## double half-Heusler Ti2FeNiSb2 (I-42d)
r2SCAN results
abs(C$_Q$) for Sb: 53.6 MHz
highest Sb NQR frequency: 14.4 MHz

## RhPt$_7$B$_3$ (Cm)
r2SCAN results
Rh 4d PDOS at E$_F$ (states/eV/Rh atom): 0.74
Pt 5d PDOS at E$_F$ (states/eV/Pt atom): 0.46
B 2p PDOS at E$_F$ (states/eV/B atom): 0.12

## CaPd$_2$Al$_5$ (Immm)
r2SCAN results
Im ε$_{inter}$ at ħω = 0.5 eV: 48
Im ε$_{inter}$ at ħω = 0.75 eV: 41
Im ε$_{inter}$ at ħω = 1 eV: 40
Im ε$_{inter}$ at ħω = 1.25 eV: 28
Im ε$_{inter}$ at ħω = 1.5 eV: 22
Im ε$_{inter}$ at ħω = 2 eV: 17

## CsMo3O9 (C2/m)
r2SCAN+U results
average Bader volume of Cs: 36.9 Å3
average Bader volume of Mo: 9.4 Å3
average Bader volume of O: 15.2 Å3

## HfZrCuSi4 (Cmcm)
r2SCAN results
bare plasma frequency ω$_{pl}$: 3.42 eV
rms Fermi velocity ⟨v_F²⟩^(1/2): 5.36 ×10⁵ m/s
product of resistivity and mean free path: 24.3 ×10⁻¹⁶ Ω m²
lowest free-carrier plasma energy: 2.02 eV
plasma frequency along the direction where it is highest: 4.12 eV
product of resistivity and electron mean free path along the most favourable axis: 17.1 ×10⁻¹⁶ Ω m²

## K2NpBr2Cl4 (C2/m)
r2SCAN+rVV10 shifted to the HSE06 gap results
energy at which direct absorption first reaches 1 per micrometre: 3.54 eV
calculated energy difference ΔE (absorption onset minus band gap): 0.16 eV
energy at which direct absorption first reaches 10 per micrometre: 4.59 eV
direct-transition absorption coefficient α(589 nm): 0.00 per μm
theoretical maximum power conversion efficiency of a 0.5 μm thick solar cell from direct absorption: 0.7 %

## copper monoxide (I4/m)
r2SCAN results
ab-plane effective electron mass: 1.4 mₑ
m$_e$*[001]: 0.99 mₑ

## monostrontium ruthenate (Cmcm)
r2SCAN shifted to the HSE06 gap results
n$_a$(589 nm): 3.00
real part of the refractive index for E ∥ b at 589 nm: 2.35
RI at 589 nm (along c): 3.45

## K$_3$PbPu$_3$S$_8$ (R$\bar{3}$m)
HSE06 results
calculated min. direct gap: 0.58 eV

## FePd$_2$ (I4/mmm)
r2SCAN results
shortest Fe–Pd distance: 2.59 Å

## Mo$_2$Fe$_3$Ni (P6$_3$/mmc)
r2SCAN results
Re(ε) at 633 nm: -2.8
imaginary part of the dielectric function at 633 nm: 34

## Ti$_2$FeAs (P2$_1$/m)
r2SCAN results
second-order elastic constant C$_{46}$: 10.3 GPa

## Y$_2$Ta$_3$Si$_4$ (P2$_1$/c)
r2SCAN results
Bader partial charge averaged over Y sites: 1.55 e
Bader partial charge averaged over Ta sites: 0.76 e
Bader partial charge averaged over Si sites: -1.34 e

## CsCl-type lithium auride (Pm$\bar{3}$m)
r2SCAN results
Bader partial charge averaged over Li sites: 0.86 e
Bader partial charge averaged over Au sites: -0.86 e

## CaLaMgIn (F$\bar{4}$3m)
r2SCAN results
Re(ε) at 633 nm: -3.1
imaginary part of the dielectric function at 633 nm: 28

## ordered CdSnAs$_{0.5}$P$_{1.5}$ (C2), tin-119 Mössbauer spectra
r2SCAN+rVV10 results
isomer shift at Sn nuclei (CaSnO$_3$ or SnO$_2$ standard): 1.66 mm/s
QS(Sn): -0.05 mm/s
main component V$_{zz}$ of the EFG tensor at Sn: 0.57 ×10²¹ V/m²
η$_Q$(Sn): 0.38

## TaCrPt$_2$ (P4/mmm)
r2SCAN results
reflectivity at 450 nm: 55 %
reflectivity at 550 nm: 56 %
reflectivity at 633 nm: 54 %
reflectivity at 650 nm: 53 %

## Y$_6$AuC$_3$ (P2$_1$/m)
r2SCAN results
formation enthalpy: -0.49 eV atom⁻¹

## Rb$_4$Cu$_2$BiSb (Amm2)
r2SCAN+rVV10 results
DOS effective mass m$_d$* of the conduction band: 0.28 mₑ
N$_c$ at 300 K: 3.6e+18 cm^-3
spacing of the two lowest CBs: 0.26 eV
hole mass: 1.3 mₑ
hole density-of-states effective mass: 3.5 mₑ
VB effective density of states at 300 K: 1.6e+20 cm^-3

## C$_{31}$H$_{32}$BrN$_3$O$_3$ (P1)
r2SCAN+rVV10 results
band-gap shift per unit pressure: -86.2 meV/GPa
calculated derivative of the band gap with respect to ln V: 0.98 eV
calculated slope of the minimum direct gap vs. ln(V/V$_0$): 0.92 eV
B: 11.4 GPa

## CaCo2B2N (I4/mmm)
r2SCAN results
η$_Q$(B): 0.00
abs(C$_Q$) for B: 0.909 MHz
highest B NQR frequency: 0.455 MHz
main component V$_{zz}$ of the EFG tensor at N: 0.86 ×10²¹ V/m²
η$_Q$(N): 0.00
abs(C$_Q$) for N: 0.426 MHz

## Ca$_3$MnI$_8$ (R$\bar{3}$m)
HSE06 results
maximum absolute local magnetic moment on Mn (atomic-sphere integration): 4.66 Bohr magnetons

## TaW2 (P-3m1)
r2SCAN results
closest W–W contact distance: 2.76 Å
shortest Ta–W distance: 2.78 Å

## ZrNbB4 (Immm)
r2SCAN results
average Bader volume of Zr: 11.2 Å3
average Bader volume of Nb: 12.1 Å3
average Bader volume of B: 8.8 Å3